Calculated properties

compound & system & method & remark & shortest C–H bond length [angstrom] & max. C-H bond distance [angstrom] & height above the topmost non-hydrogen atom of the adsorbate-free surface [angstrom] \\
\hline
pristine (0001) facet of β-phase Si$_3$N$_4$ & C atom (bonded to 3 H and N; C-N 1.49 Å) of intact adsorbed Hf(NEtMe)4, at a coverage of 0.67/nm² & r²SCAN+rVV10 & the surface is metastable, as it has a lower form; partly dissociated, with a bond stretched by over 18% & 1.08 & 1.09 & 1.7 \\